DFT results

HfTe6Ti2 [P-31m] by LDA => near-Fermi-level density of states (DOS, window half-width ≈ 0.2 eV) 0.496 states/eV per atom
Ni2GeO4 [Fd-3m], Zn substituting for Ge, 1 in 4 by r2SCAN => calculated largest energy gap near the Fermi level 1.280 eV, calculated energy gap between occupied and unoccupied states 0.000 eV